First-principles data

transition-state theory on rev-vdW-DF2 on r2SCAN+rVV10 geometries run on single H atom on free-standing monolayer 1H-MoS2 with O substituting one S in the top layer (remark: not checked against measurements; the atom probably desorbs more easily than it passes; rough, by a factor of ten or more; no tunnelling) finished: log10(k / s⁻¹) for passage through the sheet from the landing site on approach from above, 25 °C = -7.9, log10(k / s⁻¹) for passage through the sheet from the landing site on approach from above, 400 °C = 3.8
transition-state theory on HSE06-D3(BJ) on r2SCAN+rVV10 geometries run on single Br atom on free-standing monolayer 1H-MoS2 with O substituting one S in the top layer (remark: not checked against measurements; bonds of the sheet break open; new bonds form within the sheet; the atom probably desorbs more easily than it passes; rough, by a factor of ten or more; no tunnelling) finished: log10(k / s⁻¹) for passage through the sheet from the landing site on approach from above, 25 °C = -120.8, log10(k / s⁻¹) for passage through the sheet from the landing site on approach from above, 400 °C = -47.4